According to rev-vdW-DF2, the band of the Hf-N stretch of N bonded to two C and Hf (mixed with the rock of CH3 bonded to N; symmetric N-C stretch of CH3 bonded to N; the higher in wavenumber of 2 such; one mode per cell) at the reacting site before the step O-H* + O-Hf(C5H5)(NMe2)2* → (O)2Hf(C5H5)(NMe2)* + HNMe2 (earlier: HfCp(NMe2)3 binds at O-H and loses NMe2 as HNMe2) on amorphous SiO2 surface model (OH coverage = 4.1 nm⁻²) (cell area 1.5 nm²) (remark: not checked against measurements; one small patch, and a learned potential made the glass) has an infrared intensity (per cell, field normal to the surface) of 0.6 km/mol.